Simulation summary

Formula & Space group & System & Theory & Remark & Result \\
\hline
hafnium diboride (HfB2) & #191 & Sn_B & optB86b-vdW on r2SCAN geometries & not checked against measurements; may not be converged with the cell's size & solution energy (against bulk Sn and bulk B) 7.93 eV \\
a-InGaZnO4 at a low density of 4.75 g/cm³ & - & O atom (bonded to 1 In, 1 Ga and 1 Zn; to 2 In, 1 Ga and 1 Zn without the defect; 2.19 Å from the defect) at an O vacancy (charge +2; the missing O was bonded to 1 In, 1 Ga and 2 Zn; nearest metals Zn at 1.9 Å, Ga at 2.2 Å, In at 2.6 Å, Zn at 2.7 Å and Zn at 3.0 Å) & HSE06 on r2SCAN geometries & such values missed their lab check; a learned potential made the glass; includes a lasting rearrangement of the glass & quadrupole coupling C_Q of ¹⁷O 6.37 MHz \\
dimerized (100) face of Si0.5Ge0.5, each dimer carrying OH on its silicon atom and H on its germanium atom, with the OH groups zigzagging from side to side along the row & - & O atom (in O3Ru; bonded to Ru, and to 2 Si of the surface) of reacted RuO4 (split into O2Ru (on Ge and Si), O (on Si) and O (on Ge and Si)), coverage 0.82 per nm² & PBEsol ΔSCF on r2SCAN+rVV10 geometries & its lab check passed, but had no case like this; one random arrangement of the alloy; other products may be lower & core-level O 1s binding energy (from the vacuum level of the adsorbate-free surface, calibrated to one measured line) 536.35 eV \\
gaseous GeCl3(OCH2CF3) & - & name: trichloro(2,2,2-trifluoroethoxy)germane & G0W0@ωB97X-D3(BJ)//ωB97X-D3(BJ) & - & binding energy of occupied level 7 (counted from the highest, with levels of like energy grouped) 13.4 eV; binding energy of occupied level 8 (counted from the highest, with levels of like energy grouped) 14.7 eV; binding energy of occupied level 9 (counted from the highest, with levels of like energy grouped) 14.8 eV; binding energy of occupied level 10 (counted from the highest, with levels of like energy grouped) 15.5 eV; binding energy of occupied level 11 (counted from the highest, with levels of like energy grouped) 15.5 eV; binding energy of occupied level 12 (counted from the highest, with levels of like energy grouped) 15.8 eV \\